1. amorphous indium-gallium oxide (1:2 In:Ga), Ga atom (bonded to 5 O; to 4 O without the defect; 3.85 Å from the defect) at interstitial H (charge -1; as a hydroxyl; nearest metals Ga at 2.5 Å, In at 2.7 Å, Ga at 2.8 Å, Ga at 3.0 Å and In at 3.1 Å): r2SCAN meta-GGA (remark: not checked against measurements; a learned potential made the glass; metals trap two of the electrons, and in HSE06 such forms are almost never as stable as charge +1; without the cell's charged background, about 0.2 eV higher per unit of positive charge; with the core hole its sign may differ) Ga 1s binding energy shift in the initial-state approximation, relative to the Ga mean in the pristine film 0.21 eV, ΔE_B(Ga 1s, initial state) with respect to the same site in the defect-free cell -0.07 eV
2. polar orthorhombic (Pca21) Hf0.5Zr0.5O2 with Sc on 6.25% of the cation sites and P on 6.25% of the cation sites, stress-free, one quasi-random Hf14Zr14Sc2P2O64 cell, single domain, axis 1 the long one and 3 along the polarization as counted from fluorite: HSE06 hybrid DFT (remark: not checked against measurements; linear only in small strains) piezoelectric coefficient e31 -1.15 C m⁻², piezoelectric coefficient e32 -1.25 C m⁻², piezoelectric coefficient e15 0.98 C m⁻², piezoelectric coefficient e24 1.12 C m⁻²
3. clean (0001) surface of titanium, W atom (in Cl4W; bonded to 4 Cl, and to 5 Ti of the surface) of the adsorbed product of the step WCl5 → WCl4* + Cl*, surface coverage 0.84 nm⁻²: r²SCAN+rVV10 (remark: the product may have lower forms) smallest bond length d(W–Cl) 2.48 Å, longest W–Cl bond length 2.50 Å, smallest r(W–Ti) to a substrate atom 2.32 Å, longest W–Ti bond length to the surface 3.24 Å, vertical distance above the highest heavy atom of the adsorbate-free surface 1.7 Å
4. wurtzite ZnO(10-10) face after fluorination to 11.9 F atoms per nm², surface Zn atom (bonded to O and 2 F, and to O of the adsorbate; 0.9 Å below the adsorbate-free surface's top heavy atom; one of 2 alike) beside reacted acetylacetone (enol) (split into C5H7O2 (on Zn) and H (on O)), surface coverage 0.75 nm⁻²: HSE06 ΔSCF on r²SCAN+rVV10 geometries (remark: its lab check passed, but had no case like this; the surface is metastable, as it has a lower form; other products may be lower) zinc 2p3/2 core-electron binding energy shift (ΔCEBE) from the same level in the substrate -0.06 eV
5. Al vacancy in the near-interface region of Si3N4 on polar-face Al0.25Ga0.75N, 1.4 Å into the Al0.25Ga0.75N from interface 2 (N-face (000-1) Al0.25Ga0.75N against Si3N4), site bonded to 4 N: HSE06 hybrid DFT (remark: one site in one model; a metastable level; includes a wider rearrangement of the stack; a broken-symmetry spin state; this method missed its lab check) position of the vertical +1 → 0 level above the top of the valence band of Al0.25Ga0.75N 3.10 eV, E_rel (q: +1 → 0, after the vertical transition) 1.01 eV, position of the vertical 0 → +1 level above the top of the valence band of Al0.25Ga0.75N 0.78 eV, E_rel (q: 0 → +1, after the vertical transition) 1.30 eV, mass-weighted distortion ΔQ (+1/0) 4.7 amu^½ Å
6. amorphous gallium-zinc oxide (5:1 Ga:Zn), O atom (of a hydroxyl; neighbours Ga at 1.87 Å (which has 4 O), Ga at 1.91 Å (4 O); H at 1.009 Å; 1.01 Å from the defect) at interstitial H (charge +1; as a hydroxyl; nearest metals Ga at 2.4 Å, Ga at 2.5 Å, Ga at 2.5 Å, Zn at 3.0 Å and Ga at 3.1 Å): r²SCAN with half a core hole (remark: such values missed their lab check; a learned potential made the glass) O K-edge onset energy relative to that of the same atom in the defect-free cell 2.22 eV, shift of the intensity-weighted mean energy of the O K-edge absorption vs. the same atom with the defect absent 1.57 eV
7. non-crystalline silicon oxycarbide containing 9 atom % C but no H (simulation cell Si42C10O64), reaction Si-O + H2S → Si-SH + H-O of one molecule with one Si-O bond, single typical site: bond length 1.66 Å, Si under attack with 3 O and 1 C neighbors, departing O with 2 Si neighbors and a bond angle of 129°: transition-state theory on r²SCAN+rVV10 (remark: not checked against measurements; the glass is a bond-switching model; may be several orders of magnitude too high; rough, as the saddle's unstable mode wasn't resolved; a higher saddle may lie on the way; no tunnelling or back reaction) base-10 logarithm of the unimolecular rate constant in s⁻¹ for reaction of the pre-reactive complex at 25 °C -38.4, base-10 logarithm of the per-bond reaction rate in s⁻¹ under equilibrium with the gas phase (p = 1 bar, T = 25 °C) -38.7
8. β-trisilicon tetranitride, N vacancy adjacent to Hf incorporated on the Si sublattice, charge 0, spin 1/2, on the N site with 3 Si at a mean 1.73 Å, about Cs symmetry, nucleus: Si with 3 N at 1.75 Å, 2.76 Å from the atom with the most spin: PBEsol on HSE06 geometries spin density integrated over the atom's Voronoi cell 0.191 electrons